Computed values

Crystal; Symmetry; Theory; Heat of formation [eV per atom]; measured
RbK2H3; Immm; r2SCAN; -0.28; -
Pd12Pt3Al; P4/mmm; r2SCAN; -0.17; -
ScTiPdPt; F-43m; r2SCAN; -0.87; -
Y8Sn5P; I-4; r2SCAN; -0.96; -
HfIr2Au; P4/mmm; r2SCAN; -0.64; -
LaCo2Cu; R3m; r2SCAN; -0.02; -
sodium trimetaphosphate (NaPO3); -; r2SCAN; -2.40; formation enthalpy -873 kcal/mol for (NaPO3)3 (298 K)
Ag2ZnAuCl6; P1; r2SCAN+rVV10; -0.76; -
Mn2VGa; Fm-3m; r2SCAN; -0.31; -
C2H3N5O2; P21/c; r2SCAN+rVV10; 0.05; -
Sc3SeI4Cl3; P3m1; r2SCAN+rVV10; -1.87; -
Ca2Zn3In5; Ibam; r2SCAN; -0.33; -
MgFeRhO4; P4122; r2SCAN+U; -1.84; -
TaNbRhIr; I-4m2; r2SCAN; -0.56; -
Mg4CuIn3; P4/mmm; r2SCAN; -0.11; -
tolbachite (copper(II) chloride); -; r2SCAN+U+rVV10; -0.75; formation enthalpy -220.1 kJ/mol, or -0.7604 eV/atom (298 K)